Crystal, Space group, Functional, E_form [eV atom⁻¹]
Br6K2Mo, I4/m, r²SCAN+U+rVV10, -1.29
IrO4Rh, I41md, r2SCAN, -0.97
Sr4HfTi3O12, Cmmm, r2SCAN, -3.48
La3Rh2Zn, P4/mmm, r2SCAN, -0.56
Cu2RhSe4, P2/m, r2SCAN, -0.31
B6Co19Pr5, P6/mmm, r2SCAN, -0.14
In6Sn8S19, P1, r2SCAN, -0.59
CaK2O4Rh, P2/m, r2SCAN, -1.74
Au3La2, Cmcm, r2SCAN, -0.89
Cs2RbNpF8, I-4m2, r²SCAN+U, -3.34
Y3Al3Si2, Cmcm, r2SCAN, -0.62
Ni2GaAl4, R-3m, r2SCAN, -0.36